Computed values

| Crystal | Symmetry | Theory | Average energy of a set of vacancies [eV] |
|---|---|---|---|
| ThGe | P6$_3$/mmc, hexagonal | r²SCAN | 2.86 |
| ScMgCu$_4$ | F$\bar{4}$3m, cubic | r²SCAN | 1.38 |